Task: estimate the HSE result for tetragonal BBeGaO4 (I-4, No. 82).
Answer: cell volume per atom 8.7 Å^3/atom